{"compound": "diamond cubic Si", "space_group": "Fd-3m", "system": "Au on Si's site next to Ga on Si's site, charge +1, spin 1/2, about Cs symmetry, nucleus: Si with 4 Si at 2.33 to 2.36 Å, 6.14 Å from the atom with the most spin, mean of 2 alike", "method": "PBEsol on HSE06 geometries", "remark": "the isotropic part lacks core polarization", "isotropic HFCC of ²⁹Si [MHz]": -7.83, "axial component b of the ²⁹Si hyperfine tensor (A∥ = a + 2b) [MHz]": -3.49}
{"compound": "4H-silicon carbide", "space_group": "P6_3mc, hexagonal", "system": "Si antisite on the C site paired with vanadium on the Si site, 4H polytype, charge -1, spin 1, on the quasi-cubic site of C and the quasi-cubic site of Si, about C3v symmetry, nucleus: Si with 4 C at 1.84 to 1.89 Å, 3.18 Å from the atom with the most spin, mean of 6 alike", "method": "HSE06", "remark": "the isotropic part lacks core polarization", "isotropic HFCC of ²⁹Si [MHz]": -7.27, "axial component b of the ²⁹Si hyperfine tensor (A∥ = a + 2b) [MHz]": -0.63}